Calculations on the reaction Rh(acac)(cod)* → Rh(CH3C(O)CHC(CH2)O)(cod)* + H* on Rh(211) (acac: acetylacetonate, cod: 1,5-cyclooctadiene) with r²SCAN+rVV10//rev-vdW-DF2 (remark: this method puts whole depositions too far uphill; the slab's lower magnetic state isn't used) yield a reaction energy relative to isolated adsorbed species, without coadsorbate interactions of -1.24 eV. With rev-vdW-DF2, we obtain for the elementary step SiHF* + * → SiH* + F* on Mo(321) (remark: this method missed its lab check) a forward activation barrier from the adsorbed reactant of 0.41 eV. Calculations on the removal of one surface atom as SiF4(g) on Si0.5Ge0.5(100)-(2×1) with one Cl per dimer atom, after substituting F for 6.5 Cl per nm² (cell area 1.23 nm²) with r²SCAN+rVV10 (remark: not checked against measurements; a rebuilt layer, which a real surface needn't reach; an upper bound; one random arrangement of the alloy) yield a ΔE_rem (minimum over sites found, any ligands supplied by the surface) of 2.16 eV. With r²SCAN, we obtain for an In atom (bonded to 5 O; to 6 O without the defect; 3.88 Å from the defect) at interstitial H (charge -1; as H on metal; nearest metals Zn at 1.7 Å, Ga at 1.7 Å, Ga at 3.1 Å, In at 3.4 Å and In at 3.4 Å) in amorphous InGaZnO4 (remark: not checked against measurements; a learned potential made the glass; usually not the lowest form at this charge; includes a lasting rearrangement of the glass; without the cell's charged background, about 0.2 eV higher per unit of positive charge; with the core hole its sign may differ) an In 1s BE shift (initial state only) vs. mean In BE of the defect-free film of -0.21 eV and an In 1s binding energy shift in the initial-state approximation, relative to the same atom without the defect of -0.10 eV.